1. Pt (space group Fm-3m), Sc_Pt at the (111) CTB: r2SCAN Bader charge of Sc at the site nearest the fault plane 1.70 e, shortest interatomic distance from Sc at the site adjacent to the fault plane (closest site) 2.779 Å, scandium Bader net charge away from the fault (bulk-like site) 1.70 e, Sc nearest-neighbour distance far from the fault plane 2.771 Å, relaxation volume Ω_rel in the bulk-like region distant from the fault 2.0 Å³